First-principles data

Calculations on Sr2PBr [I41/amd] with DFT (PBEsol) yield a stiffness matrix element C33 of 49.04 GPa, a stiffness matrix element C44 of 16.80 GPa, a maximum zone-centre vibrational frequency of the computational cell of 256.1 cm⁻¹, a Poisson's ratio (Hill) of 0.231, a longitudinal wave speed cL in a polycrystal of 4.049 km s⁻¹ and a polycrystalline transverse sound velocity of 2.396 km s⁻¹.
With HSE06+BSE, we obtain for NaBaSF [P4/nmm, tetragonal] a refractive index n at 589 nm with electron-hole interaction of 2.131.